DFT results

Crystal; System; Method; Remark; d_avg of the bonds involved in the stretching mode [Å]
α-cristobalite SiO2(101) with 4.9 single silanols per nm²; "band of the Si-O stretch of O bonded to Hf and Si (mixed with the Hf-O stretch of O bonded to Hf and Si; one mode per cell) at the reacting site after the step O-HfCl3* + tBuOH → O-HfCl2(OtBu)* + HCl (earlier: HfCl4 binds at O-H and loses Cl as HCl), 1.6 nm² cell"; rev-vdW-DF2; the product may have lower forms; 1.624